Cs2CdSeS [Ima2]; GGA-PBEsol; polycrystalline longitudinal sound velocity: 2.534 km/s; transverse elastic wave velocity in the polycrystal: 1.205 km/s; θ_D^el: 122.7 K
RhCu3 [Pmm2]; r²SCAN; λ_e-ph: 0.283; electron mean free path at 300 K: 9.357 nm